{"compound": "Co2ZnGe(110)", "space_group": "P4/mmm", "system": "10.0 Å thin film", "method": "GGA-PBEsol", "computed energy gap [eV]": 0.00}